Simulation summary

We ran DFT (LDA) on monoclinic Sb2AsS2 (C2/m) and found that its computed gap between the highest occupied and lowest unoccupied levels is 0.087 eV.

When In_{Fe} (10-fold site) in trigonal Fe2Te (P-3m1) (1 out of 16) is calculated with DFT (r2SCAN) (remark: doubtful: it includes the strain energy of another functional's geometry), the energy of substitution is 1.00 eV.